Computed values

Calculations on a neutral vacancy on the iron sublattice (V_Fe) (site 2 of 3) in iron cobalt silicide (Fe5Co6Si) (space group #71) (supercell size: 24 atoms, reference: pure elements) with PET-OMat-S (machine-learned potential) yield an energy of formation of 1.58 eV. Calculations on a neutral hafnium-on-vanadium antisite (Hf_V) in intermetallic Hf2V3Rh (space group #166) (supercell size: 24 atoms, reference: pure elements) with r2SCAN-L (remark: doubtful: it includes the strain energy of another functional's geometry) yield an energy of formation of 0.85 eV.